First-principles data

Q: What does SCAN give for NbAu2 (P6/mmm)?
A: The calculated E_gap is 0.00 eV.